DFT results

We ran r2SCAN meta-GGA on La2Pd4AuAs3 [P-4m2] and found that its plasma frequency is 3.56 eV, its rms Fermi velocity is 4.51 ×10⁵ m/s, its resistivity times mean free path is 19.3 ×10⁻¹⁶ Ω m², its lowest plasma frequency is 2.15 eV, its highest plasma frequency is 4.08 eV and its resistivity times mean free path along best axis is 15.2 ×10⁻¹⁶ Ω m². We ran r2SCAN meta-GGA on La3Pt4Zn4 [Immm] and found that its plasma frequency is 3.60 eV, its rms Fermi velocity is 4.59 ×10⁵ m/s, its resistivity times mean free path is 18.4 ×10⁻¹⁶ Ω m², its lowest plasma frequency is 2.75 eV, its highest plasma frequency is 4.33 eV and its resistivity times mean free path along best axis is 13.3 ×10⁻¹⁶ Ω m². When monoclinic tantalum carbide Ta6C5 [C2/m] is calculated with r2SCAN meta-GGA, the plasma frequency is 3.87 eV, the rms Fermi velocity is 4.76 ×10⁵ m/s, the resistivity times mean free path is 17.0 ×10⁻¹⁶ Ω m², the lowest plasma frequency is 3.37 eV, the highest plasma frequency is 4.16 eV and the resistivity times mean free path along best axis is 15.3 ×10⁻¹⁶ Ω m². When monoclinic chromium tin selenide CrSnSe3 [P21/m] is calculated with r2SCAN+rVV10, the plasma frequency is 1.03 eV, the rms Fermi velocity is 2.35 ×10⁵ m/s, the resistivity times mean free path is 114 ×10⁻¹⁶ Ω m², the lowest plasma frequency is 0.78 eV, the highest plasma frequency is 1.19 eV and the resistivity times mean free path along best axis is 85.6 ×10⁻¹⁶ Ω m². We ran r2SCAN meta-GGA on cubic copper titanium selenide CuTi2Se4 [Fd-3m] and found that its plasma frequency is 1.90 eV, its rms Fermi velocity is 2.47 ×10⁵ m/s, its resistivity times mean free path is 35.1 ×10⁻¹⁶ Ω m² and its spin polarisation of current is 85 %. When LaRuIn4 [Pmma] is calculated with r2SCAN meta-GGA, the plasma frequency is 3.23 eV, the rms Fermi velocity is 5.02 ×10⁵ m/s, the resistivity times mean free path is 25.1 ×10⁻¹⁶ Ω m², the lowest plasma frequency is 2.83 eV, the highest plasma frequency is 3.77 eV and the resistivity times mean free path along best axis is 18.2 ×10⁻¹⁶ Ω m². We ran r2SCAN meta-GGA on Zn2InGa6 [P4/mmm] and found that its plasma frequency is 9.49 eV, its rms Fermi velocity is 13.2 ×10⁵ m/s, its resistivity times mean free path is 7.46 ×10⁻¹⁶ Ω m², its lowest plasma frequency is 8.35 eV, its highest plasma frequency is 10.02 eV and its resistivity times mean free path along best axis is 6.79 ×10⁻¹⁶ Ω m². When rhombohedral Ag6AsCl12 [R-3] is calculated with r2SCAN+rVV10, the plasma frequency is 1.26 eV, the rms Fermi velocity is 2.09 ×10⁵ m/s, the resistivity times mean free path is 67.1 ×10⁻¹⁶ Ω m², the lowest plasma frequency is 0.22 eV, the highest plasma frequency is 1.53 eV and the resistivity times mean free path along best axis is 45.3 ×10⁻¹⁶ Ω m². When Hf6CrRu5 [Immm] is calculated with r2SCAN meta-GGA, the plasma frequency is 3.37 eV, the rms Fermi velocity is 4.50 ×10⁵ m/s, the resistivity times mean free path is 23.3 ×10⁻¹⁶ Ω m², the lowest plasma frequency is 3.23 eV, the highest plasma frequency is 3.49 eV and the resistivity times mean free path along best axis is 21.4 ×10⁻¹⁶ Ω m². We ran r2SCAN meta-GGA on monoclinic Ti5NiSn2 intermetallic [Pm] and found that its plasma frequency is 1.19 eV, its rms Fermi velocity is 1.43 ×10⁵ m/s, its resistivity times mean free path is 51.8 ×10⁻¹⁶ Ω m², its lowest plasma frequency is 0.51 eV, its highest plasma frequency is 1.68 eV and its resistivity times mean free path along best axis is 26.5 ×10⁻¹⁶ Ω m². We ran r2SCAN meta-GGA on monoclinic LaAu9Ga3 intermetallic [C2/m] and found that its plasma frequency is 4.67 eV, its rms Fermi velocity is 6.94 ×10⁵ m/s, its resistivity times mean free path is 16.6 ×10⁻¹⁶ Ω m², its lowest plasma frequency is 4.31 eV, its highest plasma frequency is 5.24 eV and its resistivity times mean free path along best axis is 13.8 ×10⁻¹⁶ Ω m². When cubic barium manganese tantalum sulfide Ba2MnTaS6 [Fm-3m] is calculated with r2SCAN meta-GGA, the plasma frequency is 2.56 eV, the rms Fermi velocity is 3.97 ×10⁵ m/s and the resistivity times mean free path is 37.1 ×10⁻¹⁶ Ω m². When orthorhombic Y2AuSn intermetallic [Amm2] is calculated with r2SCAN meta-GGA, the plasma frequency is 2.82 eV, the rms Fermi velocity is 4.75 ×10⁵ m/s, the resistivity times mean free path is 30.7 ×10⁻¹⁶ Ω m², the lowest plasma frequency is 1.92 eV, the highest plasma frequency is 3.97 eV and the resistivity times mean free path along best axis is 16.8 ×10⁻¹⁶ Ω m². We ran r2SCAN+rVV10 on monoclinic tin telluride Sn5Te6 [C2/m] and found that its plasma frequency is 2.82 eV, its rms Fermi velocity is 4.66 ×10⁵ m/s, its resistivity times mean free path is 31.9 ×10⁻¹⁶ Ω m², its lowest plasma frequency is 2.70 eV, its highest plasma frequency is 2.90 eV and its resistivity times mean free path along best axis is 29.9 ×10⁻¹⁶ Ω m². When orthorhombic tungsten chromium boride WCrB [Pnma] is calculated with r2SCAN meta-GGA, the plasma frequency is 4.44 eV, the rms Fermi velocity is 3.72 ×10⁵ m/s, the resistivity times mean free path is 9.89 ×10⁻¹⁶ Ω m², the lowest plasma frequency is 3.99 eV, the highest plasma frequency is 5.10 eV and the resistivity times mean free path along best axis is 7.89 ×10⁻¹⁶ Ω m². We ran r2SCAN meta-GGA on monoclinic FeNi5 intermetallic [C2/m] and found that its plasma frequency is 6.41 eV, its rms Fermi velocity is 4.41 ×10⁵ m/s, its resistivity times mean free path is 7.00 ×10⁻¹⁶ Ω m², its lowest plasma frequency is 5.80 eV, its highest plasma frequency is 7.15 eV and its resistivity times mean free path along best axis is 4.95 ×10⁻¹⁶ Ω m². When orthorhombic ScZnIn2 intermetallic [Ama2] is calculated with r2SCAN meta-GGA, the plasma frequency is 4.25 eV, the rms Fermi velocity is 6.85 ×10⁵ m/s, the resistivity times mean free path is 19.6 ×10⁻¹⁶ Ω m², the lowest plasma frequency is 4.13 eV, the highest plasma frequency is 4.33 eV and the resistivity times mean free path along best axis is 18.2 ×10⁻¹⁶ Ω m². We ran r2SCAN meta-GGA on rhombohedral scandium silver carbide Sc3AgC [R-3c] and found that its plasma frequency is 2.14 eV, its rms Fermi velocity is 1.90 ×10⁵ m/s, its resistivity times mean free path is 23.4 ×10⁻¹⁶ Ω m², its lowest plasma frequency is 1.89 eV, its highest plasma frequency is 2.57 eV and its resistivity times mean free path along best axis is 16.7 ×10⁻¹⁶ Ω m². When trigonal Sn4SbTe7 [P-3m1] is calculated with r2SCAN+rVV10, the plasma frequency is 2.53 eV, the rms Fermi velocity is 4.27 ×10⁵ m/s, the resistivity times mean free path is 35.0 ×10⁻¹⁶ Ω m², the lowest plasma frequency is 2.08 eV, the highest plasma frequency is 2.73 eV and the resistivity times mean free path along best axis is 31.1 ×10⁻¹⁶ Ω m². We ran r2SCAN meta-GGA on tetragonal yttrium iron copper silicide YFeCuSi2 [I-4m2] and found that its plasma frequency is 3.04 eV, its rms Fermi velocity is 3.64 ×10⁵ m/s, its resistivity times mean free path is 20.5 ×10⁻¹⁶ Ω m², its lowest plasma frequency is 2.90 eV, its highest plasma frequency is 3.31 eV and its resistivity times mean free path along best axis is 17.4 ×10⁻¹⁶ Ω m². We ran r2SCAN meta-GGA on hexagonal tantalum niobium boride Ta2NbB6 [P6/mmm] and found that its plasma frequency is 8.56 eV, its rms Fermi velocity is 8.98 ×10⁵ m/s, its resistivity times mean free path is 6.29 ×10⁻¹⁶ Ω m², its lowest plasma frequency is 8.46 eV, its highest plasma frequency is 8.75 eV and its resistivity times mean free path along best axis is 6.16 ×10⁻¹⁶ Ω m². When orthorhombic Hf3Fe intermetallic [Immm] is calculated with r2SCAN meta-GGA, the plasma frequency is 3.17 eV, the rms Fermi velocity is 3.31 ×10⁵ m/s, the resistivity times mean free path is 17.9 ×10⁻¹⁶ Ω m², the lowest plasma frequency is 2.43 eV, the highest plasma frequency is 4.09 eV and the resistivity times mean free path along best axis is 11.2 ×10⁻¹⁶ Ω m². When Ni2B [I4/mcm] is calculated with r2SCAN meta-GGA, the plasma frequency is 5.08 eV, the rms Fermi velocity is 3.85 ×10⁵ m/s, the resistivity times mean free path is 7.77 ×10⁻¹⁶ Ω m², the lowest plasma frequency is 4.69 eV, the highest plasma frequency is 5.79 eV and the resistivity times mean free path along best axis is 5.82 ×10⁻¹⁶ Ω m². When orthorhombic YIn intermetallic [Cmcm] is calculated with r2SCAN meta-GGA, the plasma frequency is 3.21 eV, the rms Fermi velocity is 4.29 ×10⁵ m/s, the resistivity times mean free path is 21.5 ×10⁻¹⁶ Ω m², the lowest plasma frequency is 2.59 eV, the highest plasma frequency is 3.65 eV and the resistivity times mean free path along best axis is 16.1 ×10⁻¹⁶ Ω m². When D03 Mg3Pr is calculated with r2SCAN meta-GGA, the plasma frequency is 4.32 eV, the rms Fermi velocity is 6.34 ×10⁵ m/s and the resistivity times mean free path is 16.9 ×10⁻¹⁶ Ω m². We ran r2SCAN meta-GGA on tetragonal TiPd4Al5 intermetallic [P4/mmm] and found that its plasma frequency is 5.23 eV, its rms Fermi velocity is 6.79 ×10⁵ m/s, its resistivity times mean free path is 12.9 ×10⁻¹⁶ Ω m², its lowest plasma frequency is 4.91 eV, its highest plasma frequency is 5.38 eV and its resistivity times mean free path along best axis is 11.9 ×10⁻¹⁶ Ω m². When La4BiTe7 [P-4m2] is calculated with r2SCAN+rVV10, the plasma frequency is 4.65 eV, the rms Fermi velocity is 12.4 ×10⁵ m/s, the resistivity times mean free path is 29.3 ×10⁻¹⁶ Ω m², the lowest plasma frequency is 0.31 eV, the highest plasma frequency is 5.69 eV and the resistivity times mean free path along best axis is 19.7 ×10⁻¹⁶ Ω m². When Gd3GaN [Pm-3m] is calculated with r2SCAN meta-GGA, the plasma frequency is 2.89 eV, the rms Fermi velocity is 4.75 ×10⁵ m/s, the resistivity times mean free path is 29.3 ×10⁻¹⁶ Ω m² and the spin polarisation of current is 79 %. We ran r2SCAN meta-GGA on tetragonal CaHfTiPt2 intermetallic [I-4m2] and found that its plasma frequency is 2.82 eV, its rms Fermi velocity is 3.76 ×10⁵ m/s, its resistivity times mean free path is 25.3 ×10⁻¹⁶ Ω m², its lowest plasma frequency is 2.59 eV, its highest plasma frequency is 3.23 eV and its resistivity times mean free path along best axis is 18.5 ×10⁻¹⁶ Ω m². We ran r2SCAN meta-GGA on Nb3Co8Zn [R3m] and found that its plasma frequency is 2.39 eV, its rms Fermi velocity is 1.52 ×10⁵ m/s, its resistivity times mean free path is 14.8 ×10⁻¹⁶ Ω m², its lowest plasma frequency is 2.05 eV, its highest plasma frequency is 2.55 eV and its resistivity times mean free path along best axis is 13.2 ×10⁻¹⁶ Ω m². When tetragonal Sr2Zn4GaSn3 intermetallic [P-4m2] is calculated with r2SCAN meta-GGA, the plasma frequency is 4.37 eV, the rms Fermi velocity is 8.61 ×10⁵ m/s, the resistivity times mean free path is 24.6 ×10⁻¹⁶ Ω m², the lowest plasma frequency is 1.80 eV, the highest plasma frequency is 5.19 eV and the resistivity times mean free path along best axis is 18.0 ×10⁻¹⁶ Ω m². When orthorhombic lanthanum nickel germanide La4Ni3Ge12 [Pmm2] is calculated with r2SCAN meta-GGA, the plasma frequency is 3.50 eV, the rms Fermi velocity is 5.80 ×10⁵ m/s, the resistivity times mean free path is 25.5 ×10⁻¹⁶ Ω m², the lowest plasma frequency is 1.16 eV, the highest plasma frequency is 4.53 eV and the resistivity times mean free path along best axis is 15.0 ×10⁻¹⁶ Ω m².